compound	symmetry	system	theory	result	experiment
BaFe2SnO6	R32	-	DFT-PBEsol	calculated density 6.823 g/cm³; mean distance to the closest neighbouring atom 2.030 Å; a 5.416 Å; cell length c 13.33 Å; ⟨d⟩ from the Fe site to its 6 NNs 1.950 Å	-
B2 WMo	-	(001)-plane biaxial strain: -0.75%	DFT-PBE	calculated density 14.73 g/cm³; mean distance to the closest neighbouring atom 2.736 Å; distance from tungsten to the closest atom in its first coordination shell 2.736 Å; longest W bond length in the first coordination shell 2.736 Å; out-of-plane strain ε_⊥ for the (001) orientation 0.567 %	-
Ba3ZrRu2O9	P-3m1	-	DFT-PBE	calculated density 6.862 g/cm³; mean distance to the closest neighbouring atom 2.191 Å; a 5.783 Å; cell length c 7.096 Å; ⟨d⟩ from the Ru site to its 6 NNs 2.020 Å	-
MnCr2TiO6	R3	-	DFT-PBEsol	calculated density 5.063 g/cm³; mean distance to the closest neighbouring atom 1.930 Å; a 5.034 Å; cell length c 13.58 Å; ⟨d⟩ from the Cr site to its 6 NNs 1.971 Å	-
Al3SbAs2	P3m1	-	DFT-PBEsol	calculated density 3.907 g/cm³; a 4.131 Å; ⟨d⟩ from the Al site to its 4 NNs 2.533 Å	-
SiSn	P3m1	-	DFT-PBEsol	calculated density 4.535 g/cm³; mean distance to the closest neighbouring atom 2.592 Å; a 4.232 Å; cell length c 17.33 Å; ⟨d⟩ from the Sn site to its 4 NNs 2.594 Å	-
Ba3ZrHf2O9	P4/mmm	-	DFT-PBEsol	calculated density 7.692 g/cm³; mean distance to the closest neighbouring atom 2.253 Å; a 4.165 Å; cell length c 12.50 Å; ⟨d⟩ from the Hf site to its 6 NNs 2.081 Å	-
cubic perovskite PbSnO3	-	-	DFT-PBEsol	calculated density 9.173 g/cm³; mean distance to the closest neighbouring atom 2.206 Å; a 4.075 Å; ⟨d⟩ from the Pb site to its 12 NNs 2.882 Å	PbSnO3 (phase not stated): density = 8.1 g/cm³
SrPbFe4O6	Cmmm	-	DFT-PBE	calculated density 5.997 g/cm³; mean distance to the closest neighbouring atom 2.043 Å; a 3.924 Å; lattice constant b 11.57 Å; cell length c 7.492 Å; ⟨d⟩ from the Fe site to its 4 NNs 1.942 Å	-
Co2Al5	P63/mmc	-	DFT-PBE	calculated density 4.339 g/cm³; mean distance to the closest neighbouring atom 2.384 Å; a 7.674 Å; cell length c 7.587 Å; mean distance between the Co site and its first-shell neighbors 2.593 Å	density = 4.329 g/cm³ (X-ray), a = 7.671, c = 7.608 Å (Co2Al5 type)
GeTiO3	P4mm	-	DFT-PBEsol	calculated density 4.547 g/cm³; mean distance to the closest neighbouring atom 1.901 Å; a 3.714 Å; cell length c 4.460 Å; ⟨d⟩ from the Ge site to its 8 NNs 2.497 Å	-
Al4SeS3	P-3m1	P-3m1 ordering, 17% unlike pairs	PBE+D3(BJ)	calculated density 2.651 g/cm³; mean distance to the closest neighbouring atom 2.348 Å; a 3.592 Å; cell length c 31.73 Å	-